DFT results

1. FeGa2F9 (P-3c1): HSEsol net magnetic moment μ 0.00 μB/atom
2. ZrGe2 (Cmcm), (021) surface: r²SCAN (remark: on (021), O next to Zr, H to Ge) r2SCAN H2O* dissociation barrier 0.51 eV, r2SCAN dissociative adsorption energy of H2O (adjacent fragments) -0.65 eV, H2O dissociation TS energy (r2SCAN) -0.116 eV